Computed values

Sr2La2Ag2Se5S (space group C2/m) by PET-OMAD-S (machine-learned potential) → enthalpy of formation -1.49 eV atom⁻¹